When Sc2Ge3Br12 (space group No. 147) is calculated with r2SCAN+rVV10, the shear modulus is 9 GPa and the Young's modulus is 23 GPa.